First-principles data

hexagonal perovskite Ta4Ba5O15, sulfur-on-oxygen substitution (site 1 of 3), on 1 of 15 sublattice sites
functional: HSE06
remark: doubtful: it includes the strain energy of another functional's geometry
substitutional energy: 3.74 eV

Ca2CdI6 (space group P-31m), sheet, 4 layers
functional: optB86b-vdW
remark: doubtful: the result may owe much to the strain of another method's geometry
electron affinity: 4.14 eV

orthorhombic FeN2 (space group Pnnm)
functional: HSE06
mean density of states in a window of roughly ±0.2 eV centred on EF: 0.149 states/eV per atom

orthorhombic SnIn3Cu4 (space group Pmm2), neutral indium-on-tin antisite defect, 32 atoms/cell
functional: LDA
mean density of states in a window of roughly ±0.4 eV centred on EF: 0.312 states/eV per atom

tetragonal Al2Rh3Mo (space group P4/mmm)
functional: WC
mean density of states in a window of roughly ±0.4 eV centred on EF: 0.455 states/eV per atom

hexagonal Zr2Hf3Ge3 (space group P63/mcm), titanium-on-zirconium substitution, on 1 of 8 sublattice sites
functional: PET-MAD-S 1.6 (machine-learned potential)
substitutional energy: 0.04 eV

W2Pd (space group P4/nmm)
functional: PET-OMat-S (machine-learned potential)
incompressibility: 250 GPa

orthorhombic Al9NbTi2 (space group Immm), neutral aluminum vacancy (site 3 of 4), 36 atoms/cell
functional: HSE06
mean density of states in a window of roughly ±0.4 eV centred on EF: 0.330 states/eV per atom

orthorhombic BaSe3 (space group Cmcm), phosphorus-on-selenium substitution (5-fold site), on 1 of 24 sublattice sites
functional: r2SCAN
substitutional energy: 1.64 eV

cubic TcRb2Cl6 (space group Fm-3m), neutral technetium vacancy, 36 atoms/cell
functional: PBEsol
mean density of states in a window of roughly ±0.4 eV centred on EF: 0.750 states/eV per atom

rhombohedral Ni2Ru5 (space group R-3m)
functional: PET-OMat-S (machine-learned potential)
elastic stiffness coefficient c44: 115.7 GPa
Poisson's ratio (Hill): 0.274
polycrystalline longitudinal sound velocity: 6.203 km/s
shear sound speed (polycrystalline): 3.461 km/s
Debye characteristic temperature from elastic data: 486.4 K

triclinic Mg2Ca7SN5 (space group P1), closely spaced dopants
functional: MS1
remark: doubtful: it includes the strain energy of another functional's geometry
pair binding energy (negative = bound): 0.493 eV